Formula & Case & Theory & Remark & E_ads of the molecule (negative = bound) [eV] \\
\hline
amorphous SiO2 with 4.1 OH/nm² & MoCl5 adsorbed on a full inhibitor layer of (3-aminopropyl)triethoxysilane (bound by APTES + H* → SiC7H18NO2* + C2H6O; 1.4 per nm²), in-plane cell area 1.45 nm² & rev-vdW-DF2//r2SCAN+rVV10 & not checked against measurements; one patch of a glass that a learned potential made; the slab has a lower form & -0.62 \\